Calculated properties

At the HSE06 level, BaNiPdO$_{4}$ (Imma) shows a maximum magnitude of the atomic-sphere moment μ(Ni) of 1.71 Bohr magnetons.
According to HSE06, BaNdCuO$_{2}$(BO$_{3}$) (P4bm) (remark: 4f moments left out) has a maximum magnitude of the atomic-sphere moment μ(Cu) of 0.68 Bohr magnetons.
At the HSE06 level, Cs$_{2}$Hg$_{3}$ZnF$_{12}$ (R$\bar{3}$m) shows a maximum magnitude of the atomic-sphere moment μ(Hg) of 0.20 Bohr magnetons and a maximum magnitude of the atomic-sphere moment μ(F) of 0.12 Bohr magnetons.
At the HSE06 level, BaCu(SeO$_{4}$)$_{2}$ (P$\bar{1}$) shows a maximum magnitude of the atomic-sphere moment μ(Cu) of 0.80 Bohr magnetons.
According to HSE06, RaNiF$_{4}$ (Cmc2$_{1}$) has a maximum magnitude of the atomic-sphere moment μ(Ni) of 1.73 Bohr magnetons.
At the HSE06 level, La$_{2}$V$_{2}$N$_{3}$ (C2/m) shows a maximum magnitude of the atomic-sphere moment μ(V) of 1.11 Bohr magnetons.
According to HSE06, CsGeVCl$_{6}$ (P312) has a maximum magnitude of the atomic-sphere moment μ(V) of 1.76 Bohr magnetons.
At the HSE06 level, CaMnAl$_{4}$SiO$_{3}$(PO$_{4}$)$_{3}$(OH)$_{5}$ (C2/m) shows a maximum magnitude of the atomic-sphere moment μ(Mn) of 4.23 Bohr magnetons.
According to HSE06, CaMnB$_{2}$O$_{5}$ (P2$_{1}$/c) has a maximum magnitude of the atomic-sphere moment μ(Mn) of 4.26 Bohr magnetons.
At the HSE06 level, Na$_{6}$(PF$_{6}$)F$_{6}$ (P$\bar{1}$) shows a maximum magnitude of the atomic-sphere moment μ(F) of 0.47 Bohr magnetons.
According to HSE06, K$_{2}$CuF$_{4}$ (Cmce) has a maximum magnitude of the atomic-sphere moment μ(Cu) of 0.82 Bohr magnetons.
According to HSE06, CuGa$_{2}$O$_{4}$ (P4$_{1}$22) has a maximum magnitude of the atomic-sphere moment μ(Cu) of 0.77 Bohr magnetons.
According to HSE06, Mo3SCl7 (P3m1) has a maximum magnitude of the atomic-sphere moment μ(Mo) of 2.06 Bohr magnetons.
At the HSE06 level, Y$_{4}$CoCr$_{3}$O$_{12}$ (P$\bar{1}$) shows a maximum magnitude of the atomic-sphere moment μ(Cr) of 2.41 Bohr magnetons.
According to HSE06, BaLa2CrO5 (Immm) has a maximum magnitude of the atomic-sphere moment μ(Cr) of 2.95 Bohr magnetons.
According to HSE06, the cesium lead cerium telluride Cs3PbCe3Te8 (R-3m) has a maximum magnitude of the atomic-sphere moment μ(Ce) of 1.01 Bohr magnetons and a maximum magnitude of the atomic-sphere moment μ(Te) of 0.18 Bohr magnetons.
According to HSE06, CeRuGeH2 (Cmcm) has a maximum magnitude of the atomic-sphere moment μ(Ce) of 0.91 Bohr magnetons.
At the HSE06 level, VOF$_{2}$ (P1) shows a maximum magnitude of the atomic-sphere moment μ(V) of 1.44 Bohr magnetons and a maximum magnitude of the atomic-sphere moment μ(O) of 0.16 Bohr magnetons.
According to HSE06, Cu$_{2}$MnSbO$_{4}$ (P$\bar{3}$m1) has a maximum magnitude of the atomic-sphere moment μ(Mn) of 3.87 Bohr magnetons and a maximum magnitude of the atomic-sphere moment μ(O) of 0.12 Bohr magnetons.
According to HSE06, Sr$_{2}$CeUO$_{6}$ (P2$_{1}$/c) has a maximum magnitude of the atomic-sphere moment μ(Ce) of 0.94 Bohr magnetons and a maximum magnitude of the atomic-sphere moment μ(U) of 0.88 Bohr magnetons.
At the HSE06 level, K$_{2}$MnCl$_{2}$F$_{2}$ (I4/mmm) shows a maximum magnitude of the atomic-sphere moment μ(Mn) of 4.28 Bohr magnetons.
According to HSE06, Ag$_{2}$(BF$_{4}$)F$_{2}$ (Pmc2$_{1}$) has a maximum magnitude of the atomic-sphere moment μ(Ag) of 0.36 Bohr magnetons and a maximum magnitude of the atomic-sphere moment μ(F) of 0.14 Bohr magnetons.
According to HSE06, Ba$_{2}$Sm$_{2}$Fe$_{4}$O$_{11}$ (Cmmm) (remark: 4f moments left out) has a maximum magnitude of the atomic-sphere moment μ(Fe) of 3.88 Bohr magnetons.
At the HSE06 level, SrLaOsO$_{6}$ (P$\bar{3}$1c) shows a maximum magnitude of the atomic-sphere moment μ(Os) of 0.43 Bohr magnetons.